DFT results

| crystal | system | method | remark | result |
|---|---|---|---|---|
| model SiOCH: methylated a-SiO2, 2.8 Si-CH3 nm⁻², 1.4 OH nm⁻² | reaction O-[C4H12NSi]* + Ru(acac)3 → O-Ru(acac)2* + [C4H12NSi]acac (Ru(acac)3 = tris(acetylacetonato)ruthenium) at a full inhibitor layer of bis(dimethylamino)dimethylsilane (bound by SiMe2(NMe2)2 + H* → SiC4H12N* + C2H7N; 0.7 per nm²), 1.45 nm² supercell | optB88-vdW//r2SCAN+rVV10 | not checked against measurements; a higher saddle may lie on the way; crowded by its periodic images; one patch of a glass that a learned potential made; the slab may have a lower form | activation energy from the adsorbed state 3.64 eV |
| amorphous InGaZnO4 quenched at 3 K/ps | O atom (bonded to 2 Ga and 1 Zn; 3.96 Å from the defect) at an O vacancy holding one H (charge -1; as H on metal; the missing O was bonded to 2 In and 1 Ga; nearest metals Ga at 1.5 Å, In at 1.8 Å, In at 2.3 Å, Zn at 3.1 Å and Zn at 3.2 Å) | LAK on r2SCAN geometries | such values missed their lab check; a learned potential made the glass; it may ionize in a larger cell; metals trap two of the electrons, and in HSE06 such forms are almost never as stable as charge +1 | electric quadrupole coupling constant C_Q of the O-17 nucleus 5.52 MHz |
| chd ligand (1,3-cyclohexadiene) bound to the Mo(111) surface | chd: 1,3-cyclohexadiene | RPBE//rev-vdW-DF2 | the same calculation in rev-vdW-DF2 missed its lab check | ΔE_ads (negative for stable adsorption) -0.95 eV; energy of formation from CH4(g) and H2(g) 6.31 eV |